Compound  Symmetry  Functional  Result  observed
rhombohedral ZnSe  R3m  DFT-r2SCAN  hole mass (in the ab plane) 0.76 m_e; hole mass (along c) 1.2 m_e  ZnSe (F-43m): hole mass 0.6 m_e (density-of-states); ZnSe (zincblende, F-43m): hole mass 0.6 m_e
KPb2InCl6  R3  r2SCAN+rVV10  hole mass (in the ab plane) 3.4 m_e; hole mass (along c) 1.8 m_e  -
triclinic Sm2(SeO3)3  P-1  DFT-r2SCAN  hole mass (at 15° from [011]) 4.4 m_e; hole mass (at 21° from [1−11]) 7.6 m_e; hole mass (at 7° from [11−1]) 21 m_e  -
orthorhombic PbBi2Ta2O9  Cmcm  DFT-r2SCAN  hole mass (along c) 0.65 m_e; hole mass (along b) 1.2 m_e  -
rhombohedral TlAg2YBr6  R3  r2SCAN+rVV10  hole mass (in the ab plane) 1.4 m_e; hole mass (along c) 0.88 m_e  -
monoclinic MnPd2F8  C2/c  r2SCAN+U  hole mass (along c) 1.9 m_e; hole mass (normal to the bc plane) 3.9 m_e  -
triclinic KAgSn2Cl6  P1  r2SCAN+rVV10  hole mass (at 16° from [110]) 0.92 m_e; hole mass (at 15° from [101]) 1.2 m_e; hole mass (at 9° from [1−1−1]) 3.8 m_e  -
monoclinic Cd2UO5  C2/c  DFT-r2SCAN  hole mass (along b) 1.6 m_e; hole mass (at 8° from a) 3.3 m_e; hole mass (at 8° from the normal to the ab plane) 10 m_e  -
RbScSnCl6  P312  r2SCAN+rVV10  hole mass (in the ab plane) 8.6 m_e; hole mass (along c) 13 m_e  -
CuP15  P-1  r2SCAN+rVV10  hole mass (at 30° from [11−1]) 0.58 m_e; hole mass (at 20° from [1−10]) 2.2 m_e; hole mass (at 13° from [101]) 3.5 m_e  -
wurtz-stannite Cu2FeSiS4  -  DFT-r2SCAN  hole mass (along b) 6.0 m_e; hole mass (along a) 6.0 m_e; hole mass (along c) 11 m_e  -
SrCo(SeO4)2  R-3  r2SCAN+U  hole mass (in the ab plane) 3.8 m_e  -
rhombohedral NdZnPO  R-3m  DFT-r2SCAN  hole mass (in the ab plane) 0.34 m_e; hole mass (along c) 4.2 m_e  -
trigonal NaIn2AlCl6  P-3m1  r2SCAN+rVV10  hole mass (in the ab plane) 1.0 m_e; hole mass (along c) 36 m_e  -
orthorhombic Rb2Ag2SeS  Amm2  r2SCAN+rVV10  hole mass (along b) 0.75 m_e; hole mass (along a) 1.4 m_e; hole mass (along c) 8.4 m_e  -
monoclinic LiCr3O8  C2/m  r2SCAN+U  hole mass (along b) 6.1 m_e; hole mass (at 6° from [101]) 22 m_e  -